At the HSE06 (partly with r2SCAN force constants) + T-matrix and Boltzmann transport level, carbon on the oxygen site in monoclinic ZrO<sub>2</sub> (orientation average for 1×10²⁰ defects per cm³ of charge -2 on 3-coordinated O sites, excluding phonon scattering by free carriers) (remark: the same calculation in r2SCAN missed its lab check on dopants that give free carriers; the defect's scattering is probably a little low; the host's anharmonic force constants fit less well than usual) shows a phononic thermal conductivity k<sub>ph</sub> at 200 K of 13.6 W/(m·K), a phononic thermal conductivity k<sub>ph</sub> at 400 K of 7.11 W/(m·K) and a phononic thermal conductivity k<sub>ph</sub> at 600 K of 5.06 W/(m·K).
At the PBEsol (partly with r2SCAN force constants) + T-matrix and Boltzmann transport level, zinc on the indium site in bixbyite In<sub>2</sub>O<sub>3</sub> [Ia-3] (indium site with C2 site symmetry, charge-neutral, 1 unpaired electron, 1e20 defects per cm³) (remark: the same calculation in r2SCAN missed its lab check; leaves out scattering by the defect's spin or reorientation; the change in the bonds probably reaches beyond the atoms calculated; sensitive to a small gap between the defect's levels) shows a phononic thermal conductivity k<sub>ph</sub> at 200 K of 19.4 W/(m·K), a phononic thermal conductivity k<sub>ph</sub> at 400 K of 8.72 W/(m·K) and a phononic thermal conductivity k<sub>ph</sub> at 600 K of 5.87 W/(m·K).
At the r2SCAN + T-matrix and Boltzmann transport level, silicon on the oxygen site in monoclinic Ga<sub>2</sub>O<sub>3</sub> (3-coordinated O site next to two Ga_tet, uncharged, Si off-site in the optimized geometry, [defect] = 1x10^20 cm^-3, orientational average) (remark: this method missed its lab check) shows a phononic thermal conductivity k<sub>ph</sub> at 200 K of 22.1 W/(m·K), a phononic thermal conductivity k<sub>ph</sub> at 400 K of 11.1 W/(m·K) and a phononic thermal conductivity k<sub>ph</sub> at 600 K of 7.61 W/(m·K).
At the HSE06 (partly with r2SCAN force constants) + T-matrix and Boltzmann transport level, interstitial Pt in zinc-blende GeSi [F-43m] (ordered model, neutral, 1e20 defects/cm³) (remark: the same calculation in r2SCAN missed its lab check; may not be converged in the phonon mesh; from a small supercell, whose images affect the defect strongly; the real, disordered material conducts heat much less well; rough, as an atom is too loosely held to be harmonic) shows a phononic thermal conductivity k<sub>ph</sub> at 200 K of 38.5 W/(m·K), a phononic thermal conductivity k<sub>ph</sub> at 400 K of 24.9 W/(m·K) and a phononic thermal conductivity k<sub>ph</sub> at 600 K of 20.0 W/(m·K).
At the HSE06 (partly with r2SCAN force constants) + T-matrix and Boltzmann transport level, platinum on the gallium site in Ga1 N1 (charge state -1, 2 unpaired electrons, free-carrier scattering neglected, defect concentration 1 × 10²⁰ cm⁻³, directionally averaged) (remark: the same calculation in r2SCAN missed its lab check on dopants that give free carriers; the defect's scattering is probably a little low; leaves out scattering by the defect's spin or reorientation) shows a phononic thermal conductivity k<sub>ph</sub> at 200 K of 77.4 W/(m·K), a phononic thermal conductivity k<sub>ph</sub> at 400 K of 54.5 W/(m·K) and a phononic thermal conductivity k<sub>ph</sub> at 600 K of 43.2 W/(m·K).
At the HSE06 (partly with r2SCAN force constants) + T-matrix and Boltzmann transport level, W on Si's site in 3C-SiC [F-43m] (charge +1, 1 unpaired electron, no free-carrier scattering, 1e20 defects/cm³) (remark: the same calculation in r2SCAN missed its lab check on dopants that give free carriers; the defect's scattering is probably a little low; leaves out scattering by the defect's spin or reorientation; from a small supercell, whose images affect the defect strongly; the force constants are rough) shows a phononic thermal conductivity k<sub>ph</sub> at 200 K of 185 W/(m·K), a phononic thermal conductivity k<sub>ph</sub> at 400 K of 134 W/(m·K) and a phononic thermal conductivity k<sub>ph</sub> at 600 K of 104 W/(m·K).
According to HSE06 (partly with r2SCAN force constants) + T-matrix and Boltzmann transport, substitutional chromium in Ge (neutral charge state, spin moment 2 μ<sub>B</sub>, defect density 1×10²⁰ cm⁻³) (remark: the same calculation in r2SCAN missed its lab check; leaves out scattering by the defect's spin or reorientation; from a small supercell, whose images affect the defect strongly) has a phononic thermal conductivity k<sub>ph</sub> at 200 K of 53.0 W/(m·K), a phononic thermal conductivity k<sub>ph</sub> at 400 K of 30.4 W/(m·K) and a phononic thermal conductivity k<sub>ph</sub> at 600 K of 21.6 W/(m·K).
At the PBEsol (partly with r2SCAN force constants) + T-matrix and Boltzmann transport level, interstitial C in zinc-blende BP [F-43m] (neutral, 1e20 defects/cm³) (remark: the same calculation in r2SCAN missed its lab check; from a small supercell, whose images affect the defect strongly; the force constants are rough) shows a phononic thermal conductivity k<sub>ph</sub> at 200 K of 166 W/(m·K), a phononic thermal conductivity k<sub>ph</sub> at 400 K of 92.2 W/(m·K) and a phononic thermal conductivity k<sub>ph</sub> at 600 K of 68.9 W/(m·K).
At the r2SCAN + T-matrix and Boltzmann transport level, cadmium on the silicon site in beta-Si<sub>3</sub>N<sub>4</sub> [P6<sub>3</sub>/m] (-2 charge state, 1 × 10²⁰ defects per cm³, excluding scattering by free carriers, isotropic average) (remark: this method missed its lab check on dopants that give free carriers; the defect's scattering is probably a little low; this method makes the pure crystal's conductivity far too high) shows a phononic thermal conductivity k<sub>ph</sub> at 200 K of 67.5 W/(m·K), a phononic thermal conductivity k<sub>ph</sub> at 400 K of 45.5 W/(m·K) and a phononic thermal conductivity k<sub>ph</sub> at 600 K of 35.4 W/(m·K).
At the HSE06 (partly with r2SCAN force constants) + T-matrix and Boltzmann transport level, carbon on the aluminum site in alpha-Al<sub>2</sub>O<sub>3</sub> [R-3c] (-1 charge state, 1 × 10²⁰ defects per cm³, excluding scattering by free carriers, isotropic average) (remark: the same calculation in r2SCAN missed its lab check on dopants that give free carriers; the defect's scattering is probably a little low) shows a phononic thermal conductivity k<sub>ph</sub> at 200 K of 47.0 W/(m·K), a phononic thermal conductivity k<sub>ph</sub> at 400 K of 21.0 W/(m·K) and a phononic thermal conductivity k<sub>ph</sub> at 600 K of 14.3 W/(m·K).
At the PBEsol (partly with r2SCAN force constants) + T-matrix and Boltzmann transport level, iron on the aluminum site in zinc-blende AlP (neutral charge state, spin moment 5 μ<sub>B</sub>, defect density 1×10²⁰ cm⁻³) (remark: the same calculation in r2SCAN missed its lab check; leaves out scattering by the defect's spin or reorientation) shows a phononic thermal conductivity k<sub>ph</sub> at 200 K of 80.6 W/(m·K), a phononic thermal conductivity k<sub>ph</sub> at 400 K of 40.6 W/(m·K) and a phononic thermal conductivity k<sub>ph</sub> at 600 K of 27.2 W/(m·K).
At the PBEsol (partly with r2SCAN force constants) + T-matrix and Boltzmann transport level, erbium on the hafnium site in monoclinic HfO<sub>2</sub> (-1 charge state, 1 × 10²⁰ defects per cm³, excluding scattering by free carriers, isotropic average) (remark: the same calculation in r2SCAN missed its lab check on dopants that give free carriers; the defect's scattering is probably a little low; the host's anharmonic force constants fit less well than usual) shows a phononic thermal conductivity k<sub>ph</sub> at 200 K of 20.9 W/(m·K), a phononic thermal conductivity k<sub>ph</sub> at 400 K of 9.31 W/(m·K) and a phononic thermal conductivity k<sub>ph</sub> at 600 K of 6.22 W/(m·K).
At the HSE06 (partly with r2SCAN force constants) + T-matrix and Boltzmann transport level, barium on the indium site in Ga1 In1 O4 Zn1 [R3m] (ordered cell, q = -1, no phonon-electron scattering, n<sub>def</sub> = 1e20 cm⁻³, isotropic average) (remark: the same calculation in r2SCAN missed its lab check on dopants that give free carriers; the defect's scattering is probably a little low; the real, disordered material conducts heat much less well) shows a phononic thermal conductivity k<sub>ph</sub> at 200 K of 31.7 W/(m·K), a phononic thermal conductivity k<sub>ph</sub> at 400 K of 14.5 W/(m·K) and a phononic thermal conductivity k<sub>ph</sub> at 600 K of 9.41 W/(m·K).
At the r2SCAN + T-matrix and Boltzmann transport level, interstitial Mg in rutile GeO2 [P42/mnm] (charge +2, no free-carrier scattering, 1e20 defects/cm³, averaged over directions) (remark: this method missed its lab check on dopants that give free carriers; the defect's scattering is probably a little low) shows a phononic thermal conductivity k<sub>ph</sub> at 200 K of 49.7 W/(m·K), a phononic thermal conductivity k<sub>ph</sub> at 400 K of 26.0 W/(m·K) and a phononic thermal conductivity k<sub>ph</sub> at 600 K of 18.0 W/(m·K).
At the PBEsol (partly with r2SCAN force constants) + T-matrix and Boltzmann transport level, substitutional tungsten in C [Fd-3m] (charge state -1, 1 unpaired electron, free-carrier scattering neglected, defect concentration 1 × 10²⁰ cm⁻³) (remark: the same calculation in r2SCAN missed its lab check on dopants that give free carriers; leaves out scattering by the defect's spin or reorientation; rough, as its electronic state depends on the k-points; rough, as its distortion may be an artifact of one k-point; the force constants are rough; sensitive to a small gap between the defect's levels) shows a phononic thermal conductivity k<sub>ph</sub> at 200 K of 378 W/(m·K), a phononic thermal conductivity k<sub>ph</sub> at 400 K of 352 W/(m·K) and a phononic thermal conductivity k<sub>ph</sub> at 600 K of 338 W/(m·K).
According to HSE06 (partly with r2SCAN force constants) + T-matrix and Boltzmann transport, interstitial Fe in wurtzite ZnO [P63mc] (charge +2, 4 unpaired electrons, no free-carrier scattering, 1e20 defects/cm³, averaged over directions) (remark: the same calculation in r2SCAN missed its lab check on dopants that give free carriers; the defect's scattering is probably a little low; leaves out scattering by the defect's spin or reorientation) has a phononic thermal conductivity k<sub>ph</sub> at 200 K of 39.8 W/(m·K), a phononic thermal conductivity k<sub>ph</sub> at 400 K of 22.2 W/(m·K) and a phononic thermal conductivity k<sub>ph</sub> at 600 K of 15.3 W/(m·K).
According to r2SCAN + T-matrix and Boltzmann transport, an interstitial chlorine atom in c-BAs (defect charge +1, concentration 1e20 cm⁻³, carrier-phonon scattering not included) (remark: this method missed its lab check on dopants that give free carriers; rough, as an atom is too loosely held to be harmonic) has a phononic thermal conductivity k<sub>ph</sub> at 200 K of 198 W/(m·K), a phononic thermal conductivity k<sub>ph</sub> at 400 K of 125 W/(m·K) and a phononic thermal conductivity k<sub>ph</sub> at 600 K of 99.8 W/(m·K).